Simulation summary

Sr$_{2}$CoO$_{4}$ in Pmmn
functional: HSE06
theoretical energy gap for one spin direction: 2.16 eV